Computed values

* MgNiAl [Pnma]: r2SCAN ε″ (interband, 3 eV) 15, ε″ (interband, 5 eV) 4.6
* Ni2RhSe4 [P-1]: r2SCAN ε″ (interband, 0.5 eV) 39, ε″ (interband, 0.75 eV) 39, ε″ (interband, 1 eV) 30, ε″ (interband, 1.25 eV) 25, ε″ (interband, 1.5 eV) 22, ε″ (interband, 2 eV) 19
* AuSnSe2 [R-3m]: r2SCAN+rVV10 ε″ (interband, 0.5 eV) 0.00, ε″ (interband, 0.75 eV) 0.00, ε″ (interband, 1 eV) 0.00, ε″ (interband, 1.25 eV) 0.13, ε″ (interband, 1.5 eV) 0.63, ε″ (interband, 2 eV) 5.7
* inverse Heusler Fe2NiSi: r2SCAN ε″ (interband, 0.5 eV) 11, ε″ (interband, 0.75 eV) 3.9, ε″ (interband, 1 eV) 15, ε″ (interband, 1.25 eV) 18, ε″ (interband, 1.5 eV) 20, ε″ (interband, 2 eV) 19
* La4Mg7Ge6 [C2/m]: r2SCAN ε″ (interband, 0.5 eV) 20, ε″ (interband, 0.75 eV) 17, ε″ (interband, 1 eV) 19, ε″ (interband, 1.25 eV) 17, ε″ (interband, 1.5 eV) 19, ε″ (interband, 2 eV) 21
* YRh2Si2 [I4/mmm]: r2SCAN ε″ (interband, 3 eV) 9.7, ε″ (interband, 5 eV) 6.9
* Cu6Zn2Al [C2/m]: r2SCAN ε″ (interband, 3 eV) 11, ε″ (interband, 5 eV) 6.5
* Sr2Rh3PtSn4 [P-4m2]: r2SCAN ε″ (interband, 3 eV) 6.8, ε″ (interband, 5 eV) 6.3
* Sc2NiPd [P4/mmm]: r2SCAN ε″ (interband, 0.5 eV) 5.0, ε″ (interband, 0.75 eV) 14, ε″ (interband, 1 eV) 13, ε″ (interband, 1.25 eV) 6.9, ε″ (interband, 1.5 eV) 5.2, ε″ (interband, 2 eV) 7.5
* Zr3N2 [Immm]: r2SCAN ε″ (interband, 3 eV) 10, ε″ (interband, 5 eV) 4.9
* LiPrGe2 [Pnma]: r2SCAN ε″ (interband, 3 eV) 18, ε″ (interband, 5 eV) 10
* BaIn6Bi4 [P-6m2]: r2SCAN+rVV10 ε″ (interband, 3 eV) 19, ε″ (interband, 5 eV) 3.5
* YTi4Ir5 [P4/mmm]: r2SCAN ε″ (interband, 3 eV) 23, ε″ (interband, 5 eV) 14
* TiCu3 [Pmmn]: r2SCAN ε″ (interband, 0.5 eV) 54, ε″ (interband, 0.75 eV) 39, ε″ (interband, 1 eV) 28, ε″ (interband, 1.25 eV) 24, ε″ (interband, 1.5 eV) 23, ε″ (interband, 2 eV) 20
* Ti3VGe2C2 [P3m1]: r2SCAN ε″ (interband, 0.5 eV) 41, ε″ (interband, 0.75 eV) 31, ε″ (interband, 1 eV) 33, ε″ (interband, 1.25 eV) 24, ε″ (interband, 1.5 eV) 19, ε″ (interband, 2 eV) 17
* B2 CaPd: r2SCAN ε″ (interband, 3 eV) 5.4, ε″ (interband, 5 eV) 3.3